DFT results

With PBEsol on HSE06 geometries, we obtain for a defect pair of interstitial H and Mg substituting for Al in aluminium nitride (AlN) (charge +1, spin 1/2, about Cs symmetry, nucleus: N with 4 Al at 1.88 to 1.90 Å, 2.93 Å from the atom with the most spin) a ¹⁴N isotropic hyperfine coupling constant of 1.28 MHz, a dipolar hyperfine coupling T of ¹⁴N (A∥ = A_iso + 2T) of 2.97 MHz, a CQ(¹⁴N) of 0.32 MHz and an atomic spin population (Voronoi partitioning) of 0.057 electrons.